Calculations on Sc3BO6 (Pnma, #62) with r2SCANh yield a magnetization M of 0.0 μB per atom.

Calculations on Mg2BeAsBrCl2 (P-3m1) with r²SCAN yield a magnetization M of 0.0 μB per atom.

With r²SCAN, we obtain for Bi3GeVMoO12 (Cc, #9) a magnetization M of 0.0 μB per atom.

With r²SCAN, we obtain for pyrite-type SiO2 (Pa-3, #205) a magnetization M of 0.0 μB per atom.

With r²SCAN, we obtain for Y2AcS4 (Cmcm) a magnetization M of 0.0 μB per atom.

Calculations on ZnTi2O4 (P41212, #92) with r²SCAN yield a magnetization M of 0.0 μB per atom.

With r²SCAN, we obtain for ordered InAs0.8P0.2 (P21, #4) a magnetization M of 0.0 μB per atom.

With r²SCAN, we obtain for Cu4Si (P213, #198) a magnetization M of 0.0 μB per atom.

Calculations on Heusler Pd2HfAl (Fm-3m, #225) with r²SCAN yield a magnetization M of 0.0 μB per atom.

Calculations on Rb7InBr4F4 (R3m, #160) with r²SCAN yield a magnetization M of 0.0 μB per atom.

Calculations on Sc12Co6In (Im-3, #204) with r²SCAN yield a magnetization M of 0.0 μB per atom.

With r2SCAN+U+rVV10, we obtain for Cu14MgO16 (P-1) a magnetization M of 0.0 μB per atom.

With r²SCAN, we obtain for CaF2-type CoSi2 a magnetization M of 0.0 μB per atom.

With r2SCAN+rVV10, we obtain for GeTe2 (P-3m1, #164) a magnetization M of 0.0 μB per atom.

With r2SCAN+rVV10, we obtain for Cs2HfO3 (Pnma, #62) a magnetization M of 0.0 μB per atom.

Calculations on YPd5Hg2 (I4/mmm, #139) with r²SCAN yield a magnetization M of 0.0 μB per atom.